DFT results

C8H6F3NO (space group P-1), at 3 GPa; rVV10; lowest optical phonon at the zone centre (negative if imaginary): 60.29 cm⁻¹
La-Ga compound LaGa2 (space group P6/mmm), +1% [1-100] uniaxial strain; hybrid DFT (HSE06); lowest optical phonon at the zone centre (negative if imaginary): 61.90 cm⁻¹
yttrium scandium bismuth arsenide (Y5Sc3Bi6As2) (space group R-3m); PET-OMAD-S+D3(BJ) (machine-learned potential); lowest optical phonon at the zone centre (negative if imaginary): 51.04 cm⁻¹
ruthenium silver fluoride (RuAgF6) (space group P-31c); SevenNet-0 (machine-learned potential); lowest optical phonon at the zone centre (negative if imaginary): 42.90 cm⁻¹
Rb2CaCl2I2 (space group I4/mmm); DFT (PBEsol); lowest optical phonon at the zone centre (negative if imaginary): 30.46 cm⁻¹
ZrSiS (space group P4/nmm), (110)-plane biaxial strain: -3%; WC; lowest optical phonon at the zone centre (negative if imaginary): 135.9 cm⁻¹
Al2GeSe (space group I-42d); DFT (PBEsol); lowest optical phonon at the zone centre (negative if imaginary): 77.92 cm⁻¹
PtHg7 (space group Fm-3m); MACE-MPA-0 (machine-learned potential); lowest optical phonon at the zone centre (negative if imaginary): -32.60 cm⁻¹
niobium sulfide (NbS2), freestanding sheet, uniaxial strain of +2% in the sheet plane, transverse to the shortest primitive vector, no Poisson relaxation; DFT (r2SCAN); lowest optical phonon at the zone centre (negative if imaginary): 181.0 cm⁻¹
As2SeTe2 (space group R-3m); rVV10; lowest optical phonon at the zone centre (negative if imaginary): 38.44 cm⁻¹
wurtzite InSb (space group P63mc); DFT-LDA; lowest optical phonon at the zone centre (negative if imaginary): 29.30 cm⁻¹
CuBGe4N4 (space group P-43m); DFT (PBEsol) (remark: doubtful: two programs disagree under PBEsol); lowest optical phonon at the zone centre (negative if imaginary): -105.2 cm⁻¹
lanthanum lead bismuth oxide (LaPb2BiO6) (space group R-3); PET-OMat-S (machine-learned potential); lowest optical phonon at the zone centre (negative if imaginary): 50.37 cm⁻¹
C6H16Cu2N2O12 (space group P-1); HSE06+D3(BJ); lowest optical phonon at the zone centre (negative if imaginary): 56.11 cm⁻¹
LiAgAl2Se4 (space group I-4); DFT (PBEsol); lowest optical phonon at the zone centre (negative if imaginary): 44.22 cm⁻¹; mean electronic relative permittivity: 6.126; long-wavelength refractive index (mean over directions): 2.475; birefringence (extraordinary less ordinary index): -0.016
scandium niobium cobalt silicide (ScNbCoSi2) (space group C2/m); PET-OMat-S (machine-learned potential); lowest optical phonon at the zone centre (negative if imaginary): 135.1 cm⁻¹